{"compound": "MgCo₂V₂O₈", "space_group": "C2/m", "system": "vanadium-site tin, 1 out of 4", "method": "PBEsol+U", "net spin magnetisation per cell [μB]": 13, "largest local spin magnetic moment μ_spin [μB]": 2.861}
{"compound": "Sc6ZnBi2", "space_group": "P-62m", "system": "neutral H interstitial, 27-atom cell, from the pure elements", "method": "HSE06 hybrid DFT", "remark": "doubtful: it includes the strain energy of another functional's geometry", "ΔEf [eV]": -0.93}
{"compound": "K₂RuF₆", "space_group": "P3̄m1", "system": "neutral fluorine monovacancy, supercell size: 27 atoms", "method": "r2SCAN meta-GGA", "remark": "doubtful", "net spin magnetisation per cell [μB]": 7, "largest local spin magnetic moment μ_spin [μB]": 1.943}
{"compound": "(112̄0) ZnSe surface", "space_group": "R3m", "system": "6.0 Å thick", "method": "DFT (PBEsol)", "calculated lowest direct band-gap energy E_dir [eV]": 2.248, "experimental value": "bulk ZnSe (F-43m): band gap 2.71 eV (298 K)"}
{"compound": "Na₂PdCl₆", "system": "neutral sodium-on-palladium antisite in a sheet, 36-atom supercell, referenced to the pure elements", "method": "DFT (PBEsol)", "ΔEf [eV]": 2.78}
{"compound": "(112̄0) VCo₂Si₃ surface", "space_group": "R3m", "system": "5.6 Å thick", "method": "DFT (PBEsol)", "specific surface energy [J/m2]": 2.36}
{"compound": "Zr5AgSn3", "space_group": "P63/mcm", "system": "neutral Zr vacancy (14-fold site), 36-atom cell, from the pure elements", "method": "DFT (PBEsol)", "ΔEf [eV]": 2.79}
{"compound": "BeHg₃TeS₃", "space_group": "R3m", "method": "r2SCAN meta-GGA", "longitudinal sound speed in the polycrystalline material [km s⁻¹]": 3.347, "S-wave velocity of the polycrystalline material [km s⁻¹]": 1.684, "Debye temperature derived from elastic moduli [K]": 192.8}